Simulation summary

r²SCAN+rVV10 predicts that C$_4$H$_6$S$_4$ (space group P$\bar{1}$, #2) has a ΔH$_f$ of 0.03 eV atom⁻¹.

r²SCAN+rVV10 predicts that Tl2CdSnSe4 (space group I-42m) has a ΔH$_f$ of -0.56 eV atom⁻¹.

DFT (PBE) gives CuBeAlS3 (space group C222) a ΔH$_f$ of -0.87 eV atom⁻¹.

r²SCAN+rVV10 gives KSr$_2$Mg$_2$P$_3$ (space group R$\bar{3}$m, #166) a ΔH$_f$ of -0.96 eV atom⁻¹.

rev-vdW-DF2 gives GeHF3 (space group R3m) a ΔH$_f$ of -1.84 eV atom⁻¹.

DFT (r2SCAN) predicts that Li2NiF6 (space group P42/mnm) has a ΔH$_f$ of -2.43 eV atom⁻¹.

r²SCAN+rVV10 predicts that TlS (space group Immm, #71) has a ΔH$_f$ of -0.23 eV atom⁻¹. Experimentally, TlS (I4/mcm) has a formation enthalpy of -52.72 kJ/mol (298 K).

r²SCAN+U predicts that BaLaCr$_2$O$_6$ (space group P4/mmm, #123) has a ΔH$_f$ of -2.89 eV atom⁻¹.